Within r²SCAN+rVV10, anatase TiO₂ with 1 Ti replaced by Zn plus 1 Zn interstitial per 16 f.u. (most stable arrangement identified, unstressed, Pmm2 (No. 25)) (remark: not checked against measurements; functionals give different space groups) is found to have a largest displacement of Ti from its ideal site of 0.10 Å and a largest displacement of O from its ideal site of 0.35 Å.